Computed values

[r²SCAN+rVV10] tetragonal BiScO₄ [I4₁md], (310) slab (remark: may be polar): specific surface energy = 1.41 J/m²
[RPBE] In5Sn2Bi5 [C2/m], (31-3) surface: specific surface energy = 0.15 J/m²
[r²SCAN+rVV10] triclinic Au₃Ga(NO₂)₄(NO₃)₁₆ [P1̄], (001) slab: specific surface energy = 0.24 J/m²
[r2SCAN meta-GGA] triclinic In₂₈Ga₃AsO₄₈ [P1̄], (11̄1) slab (remark: may be polar): specific surface energy = 0.98 J/m²
[r2SCAN meta-GGA] cubic CuPt₅Se₈ [F4̄3m], (210) slab: specific surface energy = 0.67 J/m²
[r2SCAN meta-GGA] triclinic KSr₂Si₄O₁₀F [P1̄], (110) slab: specific surface energy = 0.84 J/m²
[r²SCAN+rVV10] trigonal Nb₂IrTe₆ [P3̄1m], (101̄3) slab (remark: perhaps lowered by a distortion): specific surface energy = 0.27 J/m²
[r²SCAN+rVV10] chalcopyrite CuGaSe₂ [I4̄2d], (110) slab: specific surface energy = 0.56 J/m²
[r2SCAN meta-GGA] tetragonal CePd₂Ge₂ [I4/mmm], (105) slab: specific surface energy = 1.16 J/m²
[r2SCAN meta-GGA] orthorhombic MnPd₃Ge₂ [Pnma], (001) slab: specific surface energy = 1.35 J/m²
[r2SCAN meta-GGA] monoclinic Sc₂O₂(SeO₃) [P2₁/c], (211̄) slab: specific surface energy = 0.77 J/m²
[r²SCAN+rVV10] AgSn2Te3 [Immm], (103) surface: specific surface energy = 0.40 J/m²